First-principles data

| compound | case | theory | remark | result |
|---|---|---|---|---|
| melt-quenched amorphous 74.2SiO2-15.7P2O5-10.1Al2O3 (mol%) | - | r²SCAN+rVV10 | a learned potential made the glass; this method failed its lab check; its conductivities tend to be low | Allen-Feldman thermal conductivity at 300 K 0.835 W/(m K); thermal diffusivity at 300 K 0.492 mm²/s |
| melt-quenched amorphous Ga24Sb18Se58 | - | r²SCAN+rVV10 | a learned potential made the glass | density 4.95 g/cm³ |
| melt-quenched amorphous Si48Se52 | - | r²SCAN+rVV10 | a learned potential made the glass; this method failed its lab check; its conductivities tend to be low | Allen-Feldman thermal conductivity (600 K) 0.211 W/(m K) |
| amorphous Ge8Se50Te42 | - | r²SCAN+rVV10 | a learned potential made the glass | harmonic heat capacity (500 K) 0.249 J/(g K); harmonic heat capacity (600 K) 0.250 J/(g K) |
| melt-quenched amorphous Ge34Si23Se43 | - | r²SCAN+rVV10 | a learned potential made the glass | harmonic heat capacity (500 K) 0.369 J/(g K); harmonic heat capacity (600 K) 0.373 J/(g K) |
| melt-quenched amorphous 34.8HfO2-27ZrO2-25.8MgO-12.4Al2O3 (mol%) | - | r²SCAN+rVV10 | a learned potential made the glass | electronic dielectric constant 3.88; static dielectric constant 17.0 |
| melt-quenched amorphous 81.7SnO2-13In2O3-5.3Ga2O3 (mol%) | - | r²SCAN+rVV10 | a learned potential made the glass | density 6.58 g/cm³ |
| melt-quenched amorphous 52.3ZnO-34.1SiO2-13.6Ga2O3 (mol%) | - | r²SCAN+rVV10 | a learned potential made the glass | harmonic heat capacity (100 K) 0.240 J/(g K); harmonic heat capacity (150 K) 0.347 J/(g K); harmonic heat capacity (200 K) 0.431 J/(g K); harmonic heat capacity (250 K) 0.497 J/(g K); harmonic heat capacity (300 K) 0.548 J/(g K); harmonic heat capacity (400 K) 0.619 J/(g K) |
| melt-quenched amorphous Zr33.33O66.67 | point defect Ba_Zr, mean over sites | DFT-HSE06 | this method missed its lab check; a learned potential made the glass; only 3 of 6 sites gave a value | vertical level above valence band (charge -2 to -1) 0.22 eV; vertical level below conduction band (charge -2 to -1) 5.07 eV |
| amorphous Ta71Ti29 oxide | - | r²SCAN+rVV10 | a learned potential made the glass | electronic dielectric constant 4.57; static dielectric constant 22.6 |
| melt-quenched amorphous 58SiO2-33CaO-9ZrO2 (mol%) | - | r²SCAN+rVV10 | a learned potential made the glass | harmonic heat capacity (100 K) 0.270 J/(g K); harmonic heat capacity (150 K) 0.414 J/(g K); harmonic heat capacity (200 K) 0.526 J/(g K); harmonic heat capacity (250 K) 0.615 J/(g K); harmonic heat capacity (300 K) 0.686 J/(g K); harmonic heat capacity (400 K) 0.789 J/(g K) |
| In–Ga–Zn–O glass (14.3 at.% In, 14.3 at.% Ga, 14.3 at.% Zn and 57.1 at.% O) | Ir replacing In, averaged over sites | DFT-HSE06 | this method missed its lab check; a learned potential made the glass | vertical level above valence band (charge -1 to 0) 1.96 eV; vertical level below conduction band (charge -1 to 0) 0.70 eV; vertical level above valence band (charge -2 to -1) 2.42 eV; vertical level below conduction band (charge -2 to -1) 0.25 eV |
| melt-quenched amorphous 47.8HfO2-43.5ZrO2-8.7Y2O3 (mol%) | - | r²SCAN+rVV10 | a learned potential made the glass | mean Born charge (Hf) 5.04 e; mean Born charge (O) -2.53 e; mean Born charge (Y) 3.92 e; mean Born charge (Zr) 5.03 e |
| melt-quenched amorphous 55SiO2-25ZrO2-20TiO2 (mol%) | - | r²SCAN+rVV10 | a learned potential made the glass | electronic dielectric constant 3.17; static dielectric constant 10.0 |
| melt-quenched amorphous Ge19Te47S34 | - | r²SCAN+rVV10 | a learned potential made the glass; this method failed its lab check; its conductivities tend to be low | Allen-Feldman thermal conductivity (600 K) 0.129 W/(m K) |
| amorphous La2Si2O7 | interstitial Cl, mean over sites | DFT-r2SCAN | the same calculation in HSE06 failed its lab check; a learned potential made the glass | transition level above valence band (+1/0) 0.87 eV; transition level above valence band (0/-1) 0.36 eV; transition level above valence band (+1/-1) 0.61 eV |